Calculated properties

RPBE//rev-vdW-DF2 predicts that the reaction RuCp2* + O* → Ru(Cp)* + cyclo[CH(O)CHCHCHCH]* on Ru(10-11) (remark: this method puts whole depositions too far uphill) has a reaction energy for separately adsorbed reactants and products of -1.19 eV.